Computed values

reaction CH₂CHCH* + O* → CHCHCH* + OH* on the Ni(111) surface by r²SCAN+rVV10//rev-vdW-DF2 (remark: the same calculation in rev-vdW-DF2 missed its lab check) → activation barrier from the separately adsorbed reactants 1.14 eV
an O vacancy holding two H in amorphous Ga-Zn oxide (Ga:Zn = 1:5) by hybrid DFT (HSE06) (remark: a learned potential made the glass; not checked against measurements) → standard deviation over sites of the reaction energy per H of filling the vacancy from H2 gas (charge 0 when empty and 0 when filled, Fermi level at the conduction band minimum) 0.30 eV, standard deviation over sites of the reaction energy per H of filling the vacancy from H2 gas (charge +2 when empty and 0 when filled, Fermi level at the conduction band minimum) 0.39 eV
gas-phase reaction SnCl2(SMe2) → SnCl2 + Me2S by a collision-limit estimate on PBE0-D3(BJ) (remark: not checked against measurements) → log10 of an upper bound on the high-pressure rate constant in s⁻¹ (200 °C) 8.2, log10 of an upper bound on the high-pressure rate constant in s⁻¹ (300 °C) 9.8, log10 of an upper bound on the high-pressure rate constant in s⁻¹ (400 °C) 11.0
Si (Fd-3m) substitutionally doped with 1.5×10²¹ cm⁻³ N (3.12 at.%), ordered array of charge-neutral dopants, undoped r2SCAN cell parameters, dopant point group 3m by DFT (r2SCAN) (remark: not checked against measurements; another form is close in energy, and other methods may prefer it) → mean nearest-neighbor distance of N 2.164 Å, shortest nearest-neighbor distance of N 1.859 Å, longest nearest-neighbor distance of N 3.081 Å, displacement of N from the lattice site 0.55 Å, magnetic moment per dopant 1 μB, mean nearest-neighbor distance of the replaced atom in the undoped host 2.357 Å
gas-phase dissociation Mg(allyl)2 → Mg(allyl) + allyl by r²SCAN-D4//ωB97X-D3(BJ) (remark: not checked against measurements) → bond dissociation energy at 0 K 2.01 eV
Si in #227, Al dopant at an Si lattice site, 1/2⟨110⟩{001} Lomer edge dislocation,, Burgers vector 1/2⟨110⟩, line along ⟨110⟩, glide plane (001), core structure: 5/7 ring, one defect per 15.4 Å of line by HSE06 on r²SCAN geometries (remark: the same calculation in r2SCAN missed its lab check; the crystal between the cell's cores is strongly sheared) → binding energy to the dislocation (positive if they attract, Fermi level 0.23 eV above the valence band) 1.02 eV, binding energy to the dislocation (positive if they attract, Fermi level 0.93 eV above the valence band) 1.02 eV
second transition state in the aqueous cleavage of the Ge-O bond of GeH2(SiH3)-OH (a cluster model of SiGe) by H2O2 (keeping its O-O bond), 3 further explicit waters, etchant at 1 mol/L, associative path; at this point: Ge-O breaks and 2 H transfers by B3LYP-D4/C-PCM → Ge-O distance (bond to the leaving group) 2.019 Å, magnitude of the imaginary frequency 200 cm-1
perovskite KTaO3, (001) film at -1% biaxial strain, space group P4mm by DD-PBE0 on r²SCAN+rVV10 geometries (remark: not checked against measurements) → calculated band gap 3.86 eV
rearranged form of amorphous Si3N4 with NH2 and NH, then modified (added HCl: 5.2 per nm²), recoil ejection of NH4 from the surface, kick along the outward normal to the group NH4 as a whole, which has no covalent bonds to the surface and whose N lies 1.01 Å below the highest atom, 1.16 nm² cell at 0 K by r²SCAN molecular dynamics (remark: not checked against measurements; a learned potential made the glass) → outward kinetic energy left to the NH4 once it has escaped (estimated after a recoil of 5.975 eV) 0.24 eV, outward kinetic energy left to the NH4 once it has escaped (estimated after a recoil of 7.923 eV) 2.25 eV
InGaZnO₄ (amorphous, low density, 5.53 g/cm³), In atom (with a share of the trapped electrons; neighbours O at 2.08, 2.09 and 2.13 Å; nearest metal In at 2.81 Å; 4.34 Å from the defect) at interstitial H (charge -1; as a hydroxyl; nearest metals Zn at 2.3 Å, In at 2.5 Å, In at 2.6 Å, In at 3.0 Å and Ga at 3.5 Å) by DFT (r2SCAN) (remark: such values missed their lab check, which had only other elements; a learned potential made the glass; metals trap two of the electrons, and in HSE06 such forms are almost never as stable as charge +1; includes a lasting rearrangement of the glass) → quadrupole coupling C_Q of ¹¹⁵In -215 MHz, field-gradient asymmetry η 0.38
chlorine substituting for selenium in a free-standing black-phosphorus-like puckered SnSe monolayer by r²SCAN+rVV10+SOC (remark: a shallow level, mostly set by the cell's size; depends on the cell's size; one charge is never the lowest in HSE06 (negative U); such values missed their lab check) → transition level above valence band (+1/0) 1.09 eV, transition level below conduction band (+1/0) 0.21 eV, transition level relative to the vacuum level (+1/0) -3.56 eV
single Cu adatom on the Ru(0001) surface whose outermost layer is one-quarter In by transition-state theory on PBEsol (remark: not checked against measurements; the added element's arrangement is assumed) → rate per path of hopping in the easiest direction (25 °C) 44 s⁻¹, rate per path of hopping in the easiest direction (100 °C) 6200 s⁻¹, rate per path of hopping in the easiest direction (250 °C) 1.8e+06 s⁻¹, rate per path of hopping in the easiest direction (400 °C) 4.1e+07 s⁻¹
adsorbed CN on Al/Ni-terminated NiAl(110) by rev-vdW-DF2 → shortest bond from adsorbate C to surface Al 1.99 Å, shortest bond from adsorbate C to surface Ni 2.08 Å, shortest bond from adsorbate N to surface Al 1.97 Å, shortest bond from adsorbate N to surface Ni 2.24 Å, C-N bond length within the adsorbate 1.24 Å
Pca2₁ HfO₂ with 9.38% Co on cation sites, compensated by vacancies on 4.69% of O sites, unstressed, one Hf₂₉Co₃O₆₁ special quasi-random structure, single-domain, long axis labelled 1, positive 3 along the polarization relative to the fluorite parent phase by hybrid DFT (HSE06) (remark: not checked against measurements) → piezoelectric constant e33 -0.80 C/m², piezoelectric constant e31 -0.42 C/m², piezoelectric constant e32 -0.89 C/m², piezoelectric constant e15 0.12 C/m², piezoelectric constant e24 0.75 C/m²
a-HfO₂/a-SiO₂ stack, O atom (bonded to 1 H at 0.96 Å, 1 Si at 1.67 Å and 1 Hf at 2.23 Å; bonded to the added H; 1.6 Å into the amorphous SiO2 from the interface) at interstitial H (charge +1; 2.1 Å into the amorphous SiO2 from the interface) in a stack by PBEsol ΔSCF on HSE06 geometries (remark: atoms' shifts narrowly missed their lab check; one small model of the interface; not converged with the cell's size) → core-level O 1s binding-energy shift (relative to the same atom without the defect) 3.39 eV, initial-state part of the O 1s shift (relative to the same atom without the defect) 2.57 eV
a free-standing (001) film of 6 cation layers cut from polar orthorhombic (Pca21) HfO2, polar axis c, 1×2 cell, with 2 × (OH⁻ added on the positive face and H⁺ added on the negative face), doped with 2 Nd for Hf and 1 O vacancy per 52 Å² cell, dopants in the middle layers by r²SCAN on r²SCAN+rVV10 geometries (remark: not checked against measurements; the doped film is only metastable) → solution energy (taking up hexagonal Nd2O3 and giving off monoclinic HfO2) -0.008 eV per Nd
Σ9(111)/(1̄1̄5)[11̄0] asymmetric tilt GB in fcc Ir by LAK + Landauer transport (remark: the same calculation in r2SCAN missed its lab check) → specific resistance 0.536 fΩ m², mean electron reflection probability (incident from the (111) grain) 48.9 %, mean electron reflection probability (incident from the (-1-15) grain) 52.7 %, Landauer conductance per area 0.9475 ×10¹⁵ S/m²
theta-Al₂O₃, missing O atom, charge +1, spin 1/2, on the O site with 3 Al at a mean 1.83 Å, about Cs symmetry, nucleus: O with 3 Al at 1.76 to 1.89 Å, 3.45 Å from the atom with the most spin, mean of 2 alike by hybrid DFT (HSE06) (remark: this charge is never the stable one) → isotropic ¹⁷O hyperfine coupling a -10.0 MHz, axial ¹⁷O hyperfine coupling b (A∥ = a + 2b) -2.11 MHz, quadrupole coupling eQVzz/h of ¹⁷O 3.48 MHz, field-gradient asymmetry η 0.11, net spin on the atom (in its Voronoi cell) 0.017 electrons, net s spin on the atom (in its PAW sphere) 0.001 electrons
zinc at the Σ5 (310)[001] symmetric tilt grain boundary in fcc copper, area per solute atom of 0.81 nm² by DFT-PBEsol (remark: only its sign in r2SCAN was checked against measurements) → Rice-Wang change in the work of separation per solute atom (negative if embrittling) (solute at its most stable site on either fracture surface) -0.17 eV
gas-phase reaction ZnMe(OEt) → ZnHMe + MeCHO by PBE0-D3(BJ) → magnitude of the transition state's imaginary frequency 505 cm-1, C-H distance in the transition state (breaking bond) 1.701 Å, Zn-O distance in the transition state (breaking bond) 2.068 Å, Zn-H distance in the transition state (forming bond) 1.636 Å
ZnEt2 adsorbed on AlN(0001), with NH2 on three in four of the top Al atoms and NH3 on the rest, molecular adsorbate, areal density 1.00 nm⁻² by r²SCAN+rVV10 (remark: the slab has an unscreened polarization field) → deformation energy of the surface 0.03 eV, deformation energy of the adsorbate 0.05 eV, interaction energy of the deformed adsorbate and surface -0.66 eV, nonlocal dispersion term of the adsorption energy -0.36 eV
clean silicon (001) 2×1 surface with one arsenic atom in the nearest like top-layer site not bonded to the site, reaction SiH3CH3(g) → SiH2CH3* + H* (dissociative adsorption) at the two atoms of one dimer (bare Si and bare Si), lateral cell area of 2.36 nm² by r²SCAN+rVV10 → Si-Si distance at the transition state (a bond that the reaction forms) 2.84 Å, H-Si distance at the transition state (a bond that the reaction forms) 1.59 Å, Si-H distance at the transition state (a bond that the reaction breaks) 1.74 Å, lower bound on the transition state's imaginary frequency 154 cm-1
amorphous InGaZnO_x (In/Ga/Zn molar ratio 3/1/2), Zn atom (bonded to 6 O; 3.42 Å from the defect) at interstitial H (charge +1; as a hydroxyl; nearest metals Zn at 2.5 Å, In at 2.7 Å, Ga at 2.8 Å, Ga at 3.0 Å and In at 3.1 Å) by DFT (r2SCAN) (remark: not checked against measurements; a learned potential made the glass; the structure isn't a minimum in HSE06; without the cell's charged background, about 0.2 eV higher per unit of positive charge; with the core hole its sign may differ) → initial-state Zn 1s binding-energy shift (relative to its element's mean in the defect-free film) -0.22 eV, initial-state Zn 1s binding-energy shift (relative to the same atom without the defect) 0.13 eV
gas-phase reaction Hf(CH3)2Cp2 + cyclo[NHSiH2NHSiH2] → Hf(NHSiH2NHSiH2CH3)(CH3)Cp2, second reactant: a molecular model of a silazane ring of two Si; surface modeled: silicon nitride by ωB97X-D3(BJ) (remark: a structure keeps a stray imaginary mode) → reaction entropy at 298 K and 1 bar -175.4 J/(mol K), zero-point contribution to the reaction enthalpy 9.9 kJ/mol